Computed values

crystal  symmetry  case  functional  remark  shortest Al-P bond (at the Al core) [Å]  longest Al-P bond (at the Al core) [Å]  Al-Al bond length (at the Al core) [Å]
cubic AlP  F-43m  Shockley partial of 30° character, Burgers vector 1/6⟨112⟩, line along ⟨110⟩, glide plane (111), core structure: glide set, with its core atoms paired along the line, dipole array with cores 19 Å apart  DFT (r2SCAN)  not checked against measurements  2.32  2.46  2.59